MnFe₂Ga in P4/mmm, tetragonal was studied in LDA, where its M_orb for the most magnetic atomic species equals 0.014 μ_B.

Within r2SCAN, VMnCoPt in Pmmm, orthorhombic (remark: doubtful) is found to have a M_orb for the most magnetic atomic species of 0.019 μ_B, a Poisson's ratio νH in the Hill approximation of 0.257, a speed of sound (longitudinal, polycrystalline) of 5.069 km s⁻¹, a shear sound speed (polycrystalline) of 2.898 km s⁻¹ and a Debye characteristic temperature from elastic data of 404.0 K.

FePd in R-3m was studied in LDA, where its M_orb for the most magnetic atomic species equals 0.097 μ_B.

Within r2SCAN, SrMnP in P4/nmm, tetragonal (remark: doubtful) is found to have a M_orb for the most magnetic atomic species of 0.020 μ_B.

Within BEEF-vdW, TiFe₂Ga in P4/mmm, tetragonal is found to have a M_orb for the most magnetic atomic species of 0.022 μ_B.

Within PBEsol, Fe₂Co in P3̄m1, trigonal (ε_biax = -1.2% in the (0001) plane) is found to have a M_orb for the most magnetic atomic species of 0.051 μ_B, a strain energy per atom of 4.749 meV atom⁻¹ and an average in-plane normal stress (+ tensile, − compressive) of -5.547 GPa.

Cu3Au-type PtNi₃ (ε_biax = +1% in the (111) plane) was studied in PBEsol, where its M_orb for the most magnetic atomic species equals 0.026 μ_B, its strain energy per atom equals 3.168 meV atom⁻¹ and its average in-plane normal stress (+ tensile, − compressive) equals 4.454 GPa.

TiFe2Al in P4/mmm was studied in rVV10, where its M_orb for the most magnetic atomic species equals 0.026 μ_B.

Within LDA, Fe₂NiAlC in P4/mmm, tetragonal is found to have a M_orb for the most magnetic atomic species of 0.006 μ_B, a Poisson's ratio νH in the Hill approximation of 0.292, a speed of sound (longitudinal, polycrystalline) of 7.763 km s⁻¹, a shear sound speed (polycrystalline) of 4.207 km s⁻¹ and a Debye characteristic temperature from elastic data of 650.9 K.

Within r2SCAN, Co₂B in I4/mcm, tetragonal (ε_biax = +1.2% in the (001) plane) (remark: doubtful) is found to have a M_orb for the most magnetic atomic species of 0.037 μ_B, a strain energy per atom of 3.847 meV atom⁻¹ and an average in-plane normal stress (+ tensile, − compressive) of 5.364 GPa.

Within PBEsol, CoPdNi in Imm2, orthorhombic (ε_biax = +0.8% in the (001) plane) is found to have a M_orb for the most magnetic atomic species of 0.084 μ_B, a strain energy per atom of 1.654 meV atom⁻¹ and an average in-plane normal stress (+ tensile, − compressive) of 2.798 GPa.

Within LDA, CrFeIr₂ in Pmmm, orthorhombic (ε_biax = +3% in the (001) plane) is found to have a M_orb for the most magnetic atomic species of 0.086 μ_B, a strain energy per atom of 46.29 meV atom⁻¹ and an average in-plane normal stress (+ tensile, − compressive) of 18.92 GPa.

quaternary Heusler CrFeCoGe in F-43m (+0.8% biaxial strain in the (001) plane) was studied in LDA, where its M_orb for the most magnetic atomic species equals -0.007 μ_B, its strain energy per atom equals 0.496 meV atom⁻¹ and its average in-plane normal stress (+ tensile, − compressive) equals 0.856 GPa.

Within rVV10, TiMnFePt in F-43m (+2.25% biaxial strain in the (001) plane) is found to have a M_orb for the most magnetic atomic species of 0.035 μ_B, a strain energy per atom of 6.801 meV atom⁻¹ and an average in-plane normal stress (+ tensile, − compressive) of 3.739 GPa.

Within WC, L12 Fe₃Ga in Pm3̄m, cubic is found to have a M_orb for the most magnetic atomic species of 0.075 μ_B.

Within PBEsol, FePt₂Ga in I4/mmm, tetragonal (uniaxial strain ε = -2% along [001]) is found to have a M_orb for the most magnetic atomic species of 0.011 μ_B, a strain energy per atom of 3.227 meV atom⁻¹ and a σ_uniaxial (tensile > 0) of -3.457 GPa.

Within LDA, FePdNi₆ in P4/mmm, tetragonal is found to have a M_orb for the most magnetic atomic species of 0.056 μ_B, a Poisson's ratio νH in the Hill approximation of 0.314, a speed of sound (longitudinal, polycrystalline) of 6.218 km s⁻¹, a shear sound speed (polycrystalline) of 3.236 km s⁻¹ and a Debye characteristic temperature from elastic data of 489.3 K.

γ-MnS in P6₃mc, hexagonal (at p = 4.5 GPa) was studied in PBEsol (remark: not the ground state), where its M_orb for the most magnetic atomic species equals 0.013 μ_B.

MnTeS₂ in R3̄m, rhombohedral was studied in r2SCAN (remark: doubtful), where its M_orb for the most magnetic atomic species equals 0.004 μ_B.

Co₃Ga in Pm3̄m, cubic was studied in PBEsol, where its M_orb for the most magnetic atomic species equals 0.084 μ_B.

Within r2SCAN, Mn₄N in Pm3̄m, cubic (ε_biax = +3% in the (110) plane) (remark: doubtful) is found to have a M_orb for the most magnetic atomic species of 0.002 μ_B, a strain energy per atom of 14.89 meV atom⁻¹ and an average in-plane normal stress (+ tensile, − compressive) of 6.162 GPa.

Within LDA, MoMnFeZn in F-43m is found to have a M_orb for the most magnetic atomic species of 0.020 μ_B.

VCrIr₆ in P4/mmm, tetragonal was studied in LDA, where its M_orb for the most magnetic atomic species equals 0.019 μ_B, its Poisson's ratio νH in the Hill approximation equals 0.227, its speed of sound (longitudinal, polycrystalline) equals 5.986 km s⁻¹, its shear sound speed (polycrystalline) equals 3.557 km s⁻¹ and its Debye characteristic temperature from elastic data equals 494.8 K.

Y₂FeAu in P4/mmm, tetragonal (ε_biax = +1.5% in the (001) plane) was studied in r2SCAN (remark: doubtful), where its M_orb for the most magnetic atomic species equals 0.038 μ_B, its strain energy per atom equals 4.518 meV atom⁻¹ and its average in-plane normal stress (+ tensile, − compressive) equals 2.071 GPa.

YFeC₂ in P4/nmm, tetragonal was studied in rVV10, where its M_orb for the most magnetic atomic species equals 0.030 μ_B, its Poisson's ratio νH in the Hill approximation equals 0.286, its speed of sound (longitudinal, polycrystalline) equals 6.860 km s⁻¹, its shear sound speed (polycrystalline) equals 3.757 km s⁻¹ and its Debye characteristic temperature from elastic data equals 548.6 K.

Within LDA, CaFeIrGe₂ in I4̄m2, tetragonal is found to have a M_orb for the most magnetic atomic species of -0.002 μ_B, a Poisson's ratio νH in the Hill approximation of 0.298, a speed of sound (longitudinal, polycrystalline) of 4.862 km s⁻¹, a shear sound speed (polycrystalline) of 2.608 km s⁻¹ and a Debye characteristic temperature from elastic data of 341.2 K.

MnNi2Al3 in P4/mmm was studied in PBEsol (remark: not the ground state), where its M_orb for the most magnetic atomic species equals 0.023 μ_B, its Poisson's ratio νH in the Hill approximation equals 0.280, its speed of sound (longitudinal, polycrystalline) equals 6.835 km s⁻¹, its shear sound speed (polycrystalline) equals 3.779 km s⁻¹ and its Debye characteristic temperature from elastic data equals 547.2 K.

Within PBEsol, Heusler-type Mn₃Si (uniaxial strain ε = +1% along [111]) (remark: doubtful) is found to have a M_orb for the most magnetic atomic species of 0.011 μ_B, a strain energy per atom of 1.082 meV atom⁻¹ and a σ_uniaxial (tensile > 0) of 3.451 GPa.

Within PBEsol, Cr₃Ge in Fm3̄m, cubic ((111) in-plane biaxial strain of +1%, no out-of-plane cell relaxation) is found to have a M_orb for the most magnetic atomic species of 0.001 μ_B, a strain energy per atom of 2.588 meV atom⁻¹ and an average in-plane normal stress (+ tensile, − compressive) of 3.760 GPa.

Within PBEsol, WFe2Ni in P4/mmm (-1.6% biaxial strain in the (001) plane) is found to have a M_orb for the most magnetic atomic species of 0.035 μ_B, a strain energy per atom of 6.666 meV atom⁻¹ and an average in-plane normal stress (+ tensile, − compressive) of -6.332 GPa.

Within r2SCAN, Fe3Al in Fm-3m (+2% biaxial strain in the (111) plane) (remark: doubtful) is found to have a M_orb for the most magnetic atomic species of 0.048 μ_B, a strain energy per atom of 6.500 meV atom⁻¹ and an average in-plane normal stress (+ tensile, − compressive) of 5.066 GPa.

Within LDA, LaMnAl6 in P4/mmm is found to have a M_orb for the most magnetic atomic species of 0.055 μ_B, a Poisson's ratio νH in the Hill approximation of 0.274, a speed of sound (longitudinal, polycrystalline) of 6.013 km s⁻¹, a shear sound speed (polycrystalline) of 3.357 km s⁻¹ and a Debye characteristic temperature from elastic data of 421.5 K.